Calculations on Y4Ga12Ge (Im-3m, #229) with r2SCAN meta-GGA yield a ħω_p of 4.34 eV, a root mean square (RMS) electron velocity on the Fermi surface of 4.97 ×10⁵ m/s and a ρλ of 15.2 ×10⁻¹⁶ Ω m². Calculations on Ba2YMg2Bi4 (C2/m, #12) with r²SCAN+rVV10 yield a ħω_p of 2.34 eV, a root mean square (RMS) electron velocity on the Fermi surface of 7.72 ×10⁵ m/s, a ρλ of 73.4 ×10⁻¹⁶ Ω m², a minimum unscreened plasma frequency of 0.44 eV, a maximum Drude plasma frequency of 3.98 eV and a ρ0λ along the best axis of 25.7 ×10⁻¹⁶ Ω m². With r2SCAN meta-GGA, we obtain for Y3CuZn3 (C2/m) a ħω_p of 2.49 eV, a root mean square (RMS) electron velocity on the Fermi surface of 2.91 ×10⁵ m/s, a ρλ of 24.9 ×10⁻¹⁶ Ω m², a minimum unscreened plasma frequency of 1.93 eV, a maximum Drude plasma frequency of 3.01 eV and a ρ0λ along the best axis of 18.8 ×10⁻¹⁶ Ω m². Calculations on Na3Sr(BO3)2 (P-3m1, #164) with r2SCAN meta-GGA yield a ħω_p of 1.22 eV, a root mean square (RMS) electron velocity on the Fermi surface of 1.49 ×10⁵ m/s, a ρλ of 51.1 ×10⁻¹⁶ Ω m², a minimum unscreened plasma frequency of 0.24 eV, a maximum Drude plasma frequency of 1.49 eV and a ρ0λ along the best axis of 34.5 ×10⁻¹⁶ Ω m². With r2SCAN meta-GGA, we obtain for ordered Mg2.75Zn2.25Cu (Cmmm, #65) a ħω_p of 5.85 eV, a root mean square (RMS) electron velocity on the Fermi surface of 8.76 ×10⁵ m/s, a ρλ of 13.5 ×10⁻¹⁶ Ω m², a minimum unscreened plasma frequency of 5.21 eV, a maximum Drude plasma frequency of 6.76 eV and a ρ0λ along the best axis of 10.8 ×10⁻¹⁶ Ω m². With r2SCAN meta-GGA, we obtain for NbFe2Pt (P4/mmm) a ħω_p of 4.25 eV, a root mean square (RMS) electron velocity on the Fermi surface of 4.49 ×10⁵ m/s, a ρλ of 13.4 ×10⁻¹⁶ Ω m², a minimum unscreened plasma frequency of 4.25 eV, a maximum Drude plasma frequency of 4.26 eV and a ρ0λ along the best axis of 13.2 ×10⁻¹⁶ Ω m². Calculations on Sc3RuAl3Si2 (P-62m, #189) with r2SCAN meta-GGA yield a ħω_p of 2.17 eV, a root mean square (RMS) electron velocity on the Fermi surface of 3.72 ×10⁵ m/s, a ρλ of 39.3 ×10⁻¹⁶ Ω m², a minimum unscreened plasma frequency of 1.93 eV, a maximum Drude plasma frequency of 2.59 eV and a ρ0λ along the best axis of 27.7 ×10⁻¹⁶ Ω m². With r2SCAN meta-GGA, we obtain for LaZn9Al2 (I41/amd) a ħω_p of 3.74 eV, a root mean square (RMS) electron velocity on the Fermi surface of 6.39 ×10⁵ m/s, a ρλ of 23.8 ×10⁻¹⁶ Ω m², a minimum unscreened plasma frequency of 3.40 eV, a maximum Drude plasma frequency of 4.35 eV and a ρ0λ along the best axis of 18.1 ×10⁻¹⁶ Ω m². Calculations on ZnInGa6 (P4/mmm) with r2SCAN meta-GGA yield a ħω_p of 10.11 eV, a root mean square (RMS) electron velocity on the Fermi surface of 14.1 ×10⁵ m/s, a ρλ of 7.25 ×10⁻¹⁶ Ω m², a minimum unscreened plasma frequency of 9.63 eV, a maximum Drude plasma frequency of 10.34 eV and a ρ0λ along the best axis of 6.91 ×10⁻¹⁶ Ω m². Calculations on IrAgZn2 (P4/mmm, #123) with r2SCAN meta-GGA yield a ħω_p of 6.60 eV, a root mean square (RMS) electron velocity on the Fermi surface of 9.71 ×10⁵ m/s, a ρλ of 11.2 ×10⁻¹⁶ Ω m², a minimum unscreened plasma frequency of 4.89 eV, a maximum Drude plasma frequency of 7.31 eV and a ρ0λ along the best axis of 9.23 ×10⁻¹⁶ Ω m². With r2SCAN meta-GGA, we obtain for Ag3S2 (Fdd2) a ħω_p of 2.82 eV, a root mean square (RMS) electron velocity on the Fermi surface of 3.60 ×10⁵ m/s, a ρλ of 23.6 ×10⁻¹⁶ Ω m², a minimum unscreened plasma frequency of 1.09 eV, a maximum Drude plasma frequency of 3.54 eV and a ρ0λ along the best axis of 16.6 ×10⁻¹⁶ Ω m². Calculations on SmNiGa4 (Cmcm, #63) with r2SCAN meta-GGA yield a ħω_p of 4.64 eV, a root mean square (RMS) electron velocity on the Fermi surface of 6.69 ×10⁵ m/s, a ρλ of 16.6 ×10⁻¹⁶ Ω m², a minimum unscreened plasma frequency of 3.50 eV, a maximum Drude plasma frequency of 5.31 eV and a ρ0λ along the best axis of 13.3 ×10⁻¹⁶ Ω m². Calculations on YB2C2 (I4/mcm, #140) with r2SCAN meta-GGA yield a ħω_p of 5.50 eV, a root mean square (RMS) electron velocity on the Fermi surface of 8.35 ×10⁵ m/s, a ρλ of 14.5 ×10⁻¹⁶ Ω m², a minimum unscreened plasma frequency of 5.38 eV, a maximum Drude plasma frequency of 5.55 eV and a ρ0λ along the best axis of 14.3 ×10⁻¹⁶ Ω m². With r²SCAN+rVV10, we obtain for K2Ag2Te3 (Cmcm, #63) a ħω_p of 0.64 eV, a root mean square (RMS) electron velocity on the Fermi surface of 2.49 ×10⁵ m/s, a ρλ of 322 ×10⁻¹⁶ Ω m², a minimum unscreened plasma frequency of 0.25 eV, a maximum Drude plasma frequency of 0.95 eV and a ρ0λ along the best axis of 158 ×10⁻¹⁶ Ω m². With r2SCAN meta-GGA, we obtain for Ba2IrSi (P-3m1, #164) a ħω_p of 3.36 eV, a root mean square (RMS) electron velocity on the Fermi surface of 5.62 ×10⁵ m/s, a ρλ of 25.0 ×10⁻¹⁶ Ω m², a minimum unscreened plasma frequency of 1.84 eV, a maximum Drude plasma frequency of 5.20 eV and a ρ0λ along the best axis of 10.9 ×10⁻¹⁶ Ω m². Calculations on titanium monotelluride (TiTe) (P-6m2, #187) with r2SCAN meta-GGA yield a ħω_p of 1.09 eV, a root mean square (RMS) electron velocity on the Fermi surface of 1.97 ×10⁵ m/s, a ρλ of 94.7 ×10⁻¹⁶ Ω m², a minimum unscreened plasma frequency of 1.03 eV, a maximum Drude plasma frequency of 1.21 eV and a ρ0λ along the best axis of 80.9 ×10⁻¹⁶ Ω m². Calculations on Sc2PtSn (P4/mmm, #123) with r2SCAN meta-GGA yield a ħω_p of 4.58 eV, a root mean square (RMS) electron velocity on the Fermi surface of 6.11 ×10⁵ m/s, a ρλ of 14.8 ×10⁻¹⁶ Ω m², a minimum unscreened plasma frequency of 4.53 eV, a maximum Drude plasma frequency of 4.61 eV and a ρ0λ along the best axis of 14.5 ×10⁻¹⁶ Ω m². Calculations on MgSn4 (I4/mmm, #139) with r2SCAN meta-GGA yield a ħω_p of 5.60 eV, a root mean square (RMS) electron velocity on the Fermi surface of 12.9 ×10⁵ m/s, a ρλ of 21.9 ×10⁻¹⁶ Ω m², a minimum unscreened plasma frequency of 3.11 eV, a maximum Drude plasma frequency of 8.65 eV and a ρ0λ along the best axis of 10.3 ×10⁻¹⁶ Ω m². Calculations on Ta2PtSe2S4 (C2/m, #12) with r²SCAN+rVV10 yield a ħω_p of 2.29 eV, a root mean square (RMS) electron velocity on the Fermi surface of 5.77 ×10⁵ m/s, a ρλ of 54.8 ×10⁻¹⁶ Ω m², a minimum unscreened plasma frequency of 0.26 eV, a maximum Drude plasma frequency of 3.79 eV and a ρ0λ along the best axis of 20.4 ×10⁻¹⁶ Ω m². Calculations on LaCo3Si2 (Imma, #74) with r2SCAN meta-GGA yield a ħω_p of 2.50 eV, a root mean square (RMS) electron velocity on the Fermi surface of 3.88 ×10⁵ m/s, a ρλ of 32.3 ×10⁻¹⁶ Ω m², a minimum unscreened plasma frequency of 2.10 eV, a maximum Drude plasma frequency of 3.04 eV and a ρ0λ along the best axis of 22.6 ×10⁻¹⁶ Ω m². Calculations on YbCrF5 (C2/c, #15) with r²SCAN+U yield a ħω_p of 0.65 eV, a root mean square (RMS) electron velocity on the Fermi surface of 0.44 ×10⁵ m/s, a ρλ of 105 ×10⁻¹⁶ Ω m², a minimum unscreened plasma frequency of 0.12 eV, a maximum Drude plasma frequency of 1.11 eV and a ρ0λ along the best axis of 46.8 ×10⁻¹⁶ Ω m². Calculations on NdRu4B4 (I4_1/acd, #142) with r2SCAN meta-GGA yield a ħω_p of 2.33 eV, a root mean square (RMS) electron velocity on the Fermi surface of 1.72 ×10⁵ m/s, a ρλ of 16.8 ×10⁻¹⁶ Ω m², a minimum unscreened plasma frequency of 1.64 eV, a maximum Drude plasma frequency of 2.61 eV and a ρ0λ along the best axis of 13.5 ×10⁻¹⁶ Ω m². With r2SCAN meta-GGA, we obtain for NbMo (Imma, #74) a ħω_p of 7.23 eV, a root mean square (RMS) electron velocity on the Fermi surface of 7.80 ×10⁵ m/s, a ρλ of 7.76 ×10⁻¹⁶ Ω m², a minimum unscreened plasma frequency of 6.89 eV, a maximum Drude plasma frequency of 7.66 eV and a ρ0λ along the best axis of 6.90 ×10⁻¹⁶ Ω m². With r²SCAN+rVV10, we obtain for scandium monochloride (ScCl) (R-3m, #166) a ħω_p of 1.30 eV, a root mean square (RMS) electron velocity on the Fermi surface of 1.51 ×10⁵ m/s, a ρλ of 56.2 ×10⁻¹⁶ Ω m², a minimum unscreened plasma frequency of 0.62 eV, a maximum Drude plasma frequency of 1.53 eV and a ρ0λ along the best axis of 44.7 ×10⁻¹⁶ Ω m².